Computed values

compound & space group & theory & bulk elastic modulus [GPa] \\
\hline
Al$_{5}$BaY$_{4}$ & No. 123 & r2SCAN & 54 \\
CaNi$_{5}$P$_{2}$ & No. 71 & r2SCAN & 147 \\
AgBa$_{6}$Pt & No. 163 & r2SCAN & 13 \\
As$_{2}$K$_{4}$PdS$_{8}$ & No. 2 & r2SCAN+rVV10 & 19 \\
AgCa$_{2}$In$_{8}$ & No. 123 & r2SCAN & 46 \\
huntite-type erbium aluminum borate & - & r2SCAN & 208 \\
AlLa$_{2}$Mg & No. 225 & r2SCAN & 42 \\
AsOSrZn & No. 164 & r2SCAN & 73 \\
NiO$_{6}$SbSr$_{2}$ & No. 87 & r2SCAN+U & 142 \\
SiTiZr & No. 129 & r2SCAN & 137 \\
Ba$_{2}$HfN$_{4}$Zr & No. 99 & r2SCAN & 110 \\
monoclinic potassium hexafluoroyttrate & - & r2SCAN & 34 \\
NiScZn$_{5}$ & No. 123 & r2SCAN & 94 \\
Sc2TiB6 & P6/mmm & r2SCAN & 214 \\
Ba2SrAl2Si2 & Immm & r2SCAN & 37 \\
GaIn$_{2}$Ti$_{3}$ & No. 65 & r2SCAN & 100 \\